crystal & theory & result \\
\hline
I-42d CuGaS2(110) with a R-3m KPrO2(10-14) overlayer & r²SCAN+rVV10 & W_sep 0.791 J m⁻²; d_min (film–substrate) 1.83 angstrom; interfacial dipole shift -2.06 eV \\
CuZn(110) on Ti-ended Ti2AlC(0001) (211 MAX structure) & r²SCAN+rVV10 & W_sep 4.01 J m⁻²; Wad (capped at 2γ_metal) 3.23 J m⁻²; wetting angle 0 °; interface spacing 2.22 angstrom \\
Fd-3m ZrW2(111) with a Fm-3m Ir(111) overlayer & r²SCAN+rVV10 & W_sep 6.52 J m⁻²; d_min (film–substrate) 2.68 angstrom; contact potential across the interface 0.572 eV \\
F-43m ScPtSb(110) on Fm-3m RbBr(100) & r²SCAN+rVV10 & W_sep 0.411 J m⁻²; d_min (film–substrate) 2.88 angstrom; interfacial dipole shift 2.21 eV \\
Amm2 BaTiO3(100) with a F-43m BAs(110) overlayer, fit 4 & r²SCAN+rVV10 & W_sep 0.804 J m⁻²; d_min (film–substrate) 1.39 angstrom; interfacial dipole shift 0.687 eV \\
P21/m In6S7(001) on P63mc MgTe(10-10) & r²SCAN+rVV10 & W_sep 0.312 J m⁻²; d_min (film–substrate) 2.57 angstrom; interfacial dipole shift -0.379 eV \\
Fm-3m Mg2Ge(110) with a F-43m YPtSb(110) overlayer & r²SCAN+rVV10 & W_sep 1.83 J m⁻²; d_min (film–substrate) 2.63 angstrom; interfacial dipole shift 0.165 eV \\
Pnnm NiSb2(010) on Fm-3m Au(111) & r²SCAN+rVV10 & W_sep 1.56 J m⁻²; d_min (film–substrate) 2.66 angstrom; contact potential across the interface -0.505 eV \\
Fm-3m LiCl(100) on P63/mmc BN(0001) & r²SCAN+rVV10 & W_sep 0.262 J m⁻²; d_min (film–substrate) 3.43 angstrom; interfacial dipole shift 0.0893 eV \\
Pm-3m SrTiO3(110) with a R-3m KHoS2(10-14) overlayer & r²SCAN+rVV10 & W_sep 0.777 J m⁻²; d_min (film–substrate) 2.22 angstrom; interfacial dipole shift 0.0133 eV \\
P63/mmc WSe2(0001) with a P-3m1 AgScSe2(10-10) overlayer & r²SCAN+rVV10 & W_sep 0.253 J m⁻²; d_min (film–substrate) 3.44 angstrom; interfacial dipole shift 0.0446 eV \\
Pnma SrCaSi(101) on P63/mmc BaAgP(10-10) & r²SCAN+rVV10 & W_sep 1.08 J m⁻²; d_min (film–substrate) 2.36 angstrom; interfacial dipole shift -1.09 eV \\